Calculated properties

Q: What does HSE06 give for Ag1 Au1 Hf1 Zn1 in F-43m?
A: The bulk modulus K is 133 GPa.

Task: estimate the GFN1-xTB (tight binding) result for GaAl5P5As in Cm.
Answer: bulk modulus K 69 GPa

Task: estimate the PBEsol result for ordered SrS0.5Te0.5 in R-3m.
Answer: bulk modulus K 43 GPa

Q: What does PBEsol give for Ca1 O8 Sn2 Sr3 in Pm?
A: The bulk modulus K is 115 GPa.

Task: estimate the PBEsol result for Ca3 Pb1 S4 in P4/mmm.
Answer: bulk modulus K 61 GPa

Task: estimate the r2SCAN result for Si6 Ti2 W1 in C222.
Answer: bulk modulus K 177 GPa

Q: What does MACE-MPA-0 (machine-learned potential) give for O6 Ti5 Zr1 in P-62m?
A: The bulk modulus K is 175 GPa.

Task: estimate the HSE06 result for Ag2 Nb3 in I4/mmm.
Answer: bulk modulus K 149 GPa